First-principles data

When ordered Ta0.5Nb0.5Zn3 (Pmm2) is calculated with SevenNet-l3i5 (machine-learned potential), the mixing enthalpy with respect to P-6m2 TaZn3 and P-6m2 NbZn3 is -1.398 meV/atom.